Computed values

compound, space group, method, result
Ga10Tl2Cu3, I4/mmm, PBEsol, calculated density 7.87 g cm⁻³; electronic density of states at the Fermi level N(EF) 0.33 per eV per atom
BeCu2F6, Pnma, r2SCAN+rVV10, calculated density 4.20 g cm⁻³; atomisation energy per atom 4.30 eV per atom